DFT results

Within rev-vdW-DF2, SiH3N(CH3)2* → SiH2N(CH3)2* + H* on δ-Ni2Si(100) (axes b < a < c), Ni termination, 22.9 Ni per nm² precoverage (1.05 nm² cell) is found to have a Si-H distance in the transition state (breaking bond) of 2.02 Å, a magnitude of the transition state's imaginary frequency (rigid slab) of 546 cm-1 and a net Bader charge on the adsorbate in the transition state of 0.14 e. Within LDA on PBEsol geometries, a random distribution of Cr on the Mo sublattice of cubic Mo (molybdenum) (space group No. 229) (25.0 per 100 lattice sites, begun with parallel moments) (remark: from only two cells) is found to have a mean size of an atom's magnetic moment of 0.00 μB and a largest size of an atom's magnetic moment of 0.00 μB. the reaction Ru(Cp)* → Ru* + (Cp)* on Al-terminated RuAl(100) precovered with 7.4 Al per nm² (1.07 nm² cell) was studied in r2SCAN+rVV10//rev-vdW-DF2 (remark: the same calculation in rev-vdW-DF2 missed its lab check on clean surfaces' barriers; DFT didn't follow the whole path), where its activation barrier from the adsorbed reactant equals 2.42 eV and its reverse activation barrier from the separately adsorbed products equals 0.43 eV. Within DFT-r2SCAN, an Ag atom dissolved interstitially in amorphous Si2N2O (charge +1, mean over cells) (remark: a learned potential made the glass) is found to have a Bader charge of Ag (at the transition state of migration) of 0.55 e, a net spin moment (at the transition state of migration) of 0.0 μB, a distance from Ag to its nearest atom (at the transition state of migration) of 2.15 Å and a strain energy of the glass (at the transition state of migration) of 1.38 eV. N2 adsorbed on Ru(0001) precovered with 1.3 cod per nm² (1.59 nm² cell, cod: 1,5-cyclooctadiene) was studied in rev-vdW-DF2, where its shortest bond from adsorbate N to surface Ru equals 1.95 Å and its N-N bond length within the adsorbate equals 1.12 Å. Se on O's site in bixbyite In2O3 (space group Ia-3) (net spin 1 μB at charge +3 and 0 μB at charge +2, in a metastable form at charge +2) was studied in HISS (remark: it has rearranged away from the named sites; one charge is never the lowest (negative U); this method missed its lab check), where its transition level above valence band (+3/+2) equals 1.46 eV and its transition level below conduction band (+3/+2) equals 2.09 eV. transition state 2 in the aqueous-phase scission of the Y-O bond of Y(OH)F(H2O)-OY(OH)2(H2O), a cluster model of Y2O3, by intact-O-O H2O2 (3 further explicit waters, etchant at 1 mol/L, a path on which the metal first binds the new group; at this point: Y-O breaks) was studied in B3LYP-D4/C-PCM, where its magnitude of the imaginary frequency equals 62 cm-1. Within HSE06 on r2SCAN geometries, Be-doped GaAlAs2 (P-4m2, 1.4×10²¹ cm⁻³, 12.5% of Ga sites substituted) (ordered alloy, periodic array of neutral dopants, at the undoped r2SCAN lattice, no spin-orbit coupling) (remark: not checked against measurements) is found to have a band velocity relative to the undoped band's (corrected for the array's band folding, at the Fermi surface) of 0.99, a spectral weight kept by the unfolded band (at the Fermi surface) of 98 %, a share of the band on Be (at the Fermi surface) of 1.7 % and a share of the band on the replaced atom before doping (at the Fermi surface) of 1.9 %. Ti(OMe)4 adsorbed on bare monoclinic HfO2(-111) (coverage 0.76 per nm², intact) was studied in r2SCAN+rVV10, where its net Bader charge on the adsorbate equals -0.13 e and its vacuum level shift on adsorption equals -0.78 eV. Within DFT-r2SCAN, cleavage on the (100) plane of CuAu (space group P4/mmm) (L10 structure, cut between atomic planes 2.01 Å apart, with Cu and Au outermost on both sides) is found to have a density of broken bonds of 55.4 per nm² and a longitudinal elastic stiffness along the plane's normal of 201 GPa. Within rev-vdW-DF2, an ordered monolayer of the amine C6H7N (R-NH2 → RNH2*, R = phenyl) on bare Rh(111) (4.6 molecules per nm², 2 per cell) (remark: not checked against measurements; not every molecule is bonded to the surface) is found to have a reaction energy per molecule (from the uncoated surface and the gas, negative if favourable) of -1.10 eV and a reaction energy per area (from the uncoated surface and the gas, negative if favourable) of -5.1 eV/nm². Within rev-vdW-DF2, the surface reaction AlCl3(ads) + NiCl2(ads) → AlCl4(ads) + NiCl(ads) on Al-terminated Ni2Al3(10-11) is found to have a Ni-Cl distance in the transition state (breaking bond) of 2.97 Å, a Al-Cl distance in the transition state (forming bond) of 3.58 Å, a magnitude of the transition state's imaginary frequency (rigid slab) of 78 cm-1, a net Bader charge on the adsorbate in the transition state of -4.12 e and a zero-point correction to the forward barrier of -0.01 eV. The etch step (*GeF)(*Si)2SiF + F(g) → (*Si)2SiF2 + *GeF• (F• breaking the Si-Ge dimer bond, from the Si side) on Si0.5Ge0.5(100)-(2×1) with its dimer atoms each bearing one F (at a site where one Si atom starts bonded to F at 1.59, Si at 2.35, Si at 2.36, Ge at 2.47 Å, 1.22 nm² cell) was studied in HSE06-D3(BJ)//r2SCAN+rVV10 (remark: not checked against measurements; one random arrangement of the alloy), where its reaction energy (from the separated reactants to the product) equals -4.25 eV. A C dopant on an O site complexed with a Hf dopant on a Zr site (C_O–Hf_Zr) in monoclinic zirconium(IV) oxide (charge +1, spin 1/2, on the O site with 3 Zr at a mean 2.09 Å, about C1 symmetry, nucleus: O with 3 Zr at 2.05 to 2.15 Å, 2.75 Å from the atom with the most spin) was studied in DFT-HSE06 (remark: the sign means little, as η is near 1), where its quadrupole coupling eQVzz/h of ¹⁷O equals 0.54 MHz and its field-gradient asymmetry η equals 0.91. Within transition-state theory on RPBE//r2SCAN+rVV10, the reaction C3H8(g) → CH(CH3)2* + H* (dissociative adsorption; CH(CH3)2 goes to the Al atom and H to the N atom) at two top atoms that face each other across a trough (bare Al and bare N) on clean AlN(10-10) slab (1.23 nm² cell) (remark: r2SCAN+rVV10 missed its lab check on barriers) is found to have a log10 of the rate of crossing the barrier in s⁻¹ (from the gas at 1 Torr, per free site, 1100 °C) of -0.9, a log10 of the rate of crossing the barrier in s⁻¹ (from the gas at 1 Torr, per free site, 1350 °C) of -0.4 and a log10 of the rate of crossing the barrier in s⁻¹ (from the gas at 1 Torr, per free site, 1600 °C) of 0.1. Within HSE06//r2SCAN+rVV10, the reaction OH(surface) + 1/2 Br2(g) → Br(surface) + 1/2 O2(g) + 1/2 H2(g) on hydroxylated (111) surface of MgO bearing 13.1 bridging OH groups per nm², following replacement of 9.8 of these groups per nm² with bromine (0.92 nm² cell) (remark: not checked against measurements; a rebuilt layer, which a real surface needn't reach) is found to have a mean reaction energy (from zero up to this coverage) of 2.38 eV. the aqueous H2O2 + NH3 oxidation of the Si–H bond of SiH–H on the edge of a Si₁₀ cage (H-capped cluster model of Si(100)) (3 further explicit waters, etchant at 1 mol/L, its parts already together, multistep oxidation) was studied in ωB97M-V/SMD//B3LYP-D4 (remark: this method missed its lab check; probably too high, as this functional overestimates saddles with a long O-O bond), where its Gibbs energy of the second transition state relative to the separated reactants (H-O forms, Si-H breaks, O-O breaks and H transfer, 25 °C) equals 108.8 kJ/mol. Na_i at the Si core of the vacancy-type Frank partial in hexagonal SiC (carborundum) (space group No. 186) (4H polytype, Burgers vector 1/4[0001], line along ⟨11-20⟩, fault plane (0001), lowest core structure found, one defect per 12.3 Å of line) was studied in dielectric-dependent r2SCAN hybrid on r2SCAN geometries (remark: the same calculation in r2SCAN missed its lab check in Si), where its binding energy to the dislocation (positive if they attract, charge +1) equals 3.73 eV. Within DFT-r2SCAN, Au migration by the interstitial mechanism in zinc-blende ZnS (space group F-43m) (path: the lowest for long-range travel, charge +1) (remark: not checked against measurements) is found to have a lowest principal value of the saddle's elastic dipole less the ground state's orientation average (positive if it expands the crystal) of -6.5 eV, a middle principal value of the saddle's elastic dipole less the ground state's orientation average (positive if it expands the crystal) of -3.3 eV and a highest principal value of the saddle's elastic dipole less the ground state's orientation average (positive if it expands the crystal) of 2.9 eV. A vanadium dopant on a Hf site in hafnon (hafnium(IV) silicate) (charge 0, spin 1/2, about D2d symmetry, nucleus: V with 8 O at 2.05 to 2.17 Å, part of the defect and with the most spin) was studied in r2SCAN on HSE06 geometries (remark: not checked against measurements), where its quadrupole coupling eQVzz/h of ⁵¹V equals -12.2 MHz. A Cl dopant on an O site complexed with a Mg dopant on a Ga site (Cl_O–Mg_Ga) in beta-gallium sesquioxide (space group No. 12) (charge +1, spin 1/2, on the O site with 3 Ga at a mean 1.91 Å and the Ga site with 6 O at a mean 2.00 Å, about C1 symmetry, nucleus: Ga with 4 O at 1.81 to 1.92 Å, 1.92 Å from the atom with the most spin) was studied in r2SCAN on HSE06 geometries, where its quadrupole coupling eQVzz/h of ⁶⁹Ga equals 26.1 MHz and its net spin on the atom (in its Voronoi cell) equals -0.006 electrons. Within rev-vdW-DF2, CH2NH2 on the Si-terminated (110) surface of Mo5Si3 is found to have a net Bader charge on the adsorbate of -0.27 e, a work function change on adsorption (one adsorbate per 1.01 nm²) of -0.62 eV and a highest harmonic wavenumber of the adsorbate of 3407 cm-1. Within r2SCAN+rVV10 on rev-vdW-DF2 geometries, an ordered monolayer of the phosphonic acid C4H11O3P (R-PO(OH)2 → RPO3H* + ½ H2, R = butyl) on bare Cu(110) (3.19 molecules per nm², 2 per cell) (remark: not checked against measurements; a thicker slab binds a little more weakly) is found to have a reaction energy per molecule (from the uncoated surface and the gas, negative if favourable) of -2.53 eV. The band of the twist of CH2 bonded to C and Si (mixed with the rock of CH3 bonded to C; the lower in wavenumber of 2 such; one mode per cell) at the reacting site after the step O-H* + Si(nPr)(OMe)3 → O-Si(nPr)(OMe)2* + MeOH on hydroxylated (101) face of α-cristobalite SiO2 with 4.9 OH nm⁻² present as single silanols (1.6 nm² cell) was studied in DFT-PBEsol (remark: not checked against measurements; the product may have lower forms), where its infrared intensity (per cell, field normal to the surface) equals 2.0 km/mol.